Simulation summary

[PBEsol] SrCaPBr (P4/mmm), (110) surface, 12.3 Å film: specific surface energy = 0.33 J/m2
[PBE] GeSi₂C₃ (P3m1, #156), Al-for-Si substitution (Al_Si) (site 3 of 4), x_Al = 25%: a-axis length = 3.165 Å, lattice parameter c = 15.82 Å, average bond length at the dopant site (4 nearest neighbors) = 2.011 Å, atomic volume change ΔΩ/Ω0 = 2.871 %
[PBEsol] tetragonal scheelite bismuth orthovanadate (001) surface, 5.8-Å-thick slab: ionization energy = 7.28 eV
[PBE] CsSeO4 (I41/amd), neutral Se vacancy, 24-atom cell: DOS within ~0.4 eV of EF = 0.592 states/eV per atom